Computed values

[DFT (PBEsol)] Li2Zr3Sn3N (space group P63/mcm): bulk modulus B = 97 GPa
[DFT (r2SCAN)] Ag2Au8Al (space group C2/m): bulk modulus B = 141 GPa
[DFT (r2SCAN)] tetragonal PbTiO3 (space group P4mm): bulk modulus B = 73 GPa; vs experiment: bulk modulus = 88 GPa (tetragonal perovskite, single crystal, Brillouin light scattering)
[DFT (r2SCAN)] Ba2Zr2TiO8 (space group Cm): bulk modulus B = 152 GPa
[r²SCAN+rVV10] Be3Se2S (space group Imm2): bulk modulus B = 87 GPa
[DFT (r2SCAN)] La11Cr4ThN20 (space group P422): bulk modulus B = 143 GPa
[DFT (PBEsol)] SrRuSi (space group P4/nmm): bulk modulus B = 35 GPa
[r²SCAN+U] La2WO6 (space group P-62c): bulk modulus B = 131 GPa
[r²SCAN+U] 1T-MnO2: bulk modulus B = 59 GPa; vs experiment: MnO2 (pyrolusite, P42/mnm): bulk modulus = 260 GPa (isothermal)
[DFT (r2SCAN)] SmRuGe (space group I4/mmm): bulk modulus B = 86 GPa
[DFT (r2SCAN)] Tl2Ge4O9 (space group P63/m): bulk modulus B = 86 GPa
[DFT (r2SCAN)] TlCa3InTe4 (space group P-3m1): bulk modulus B = 29 GPa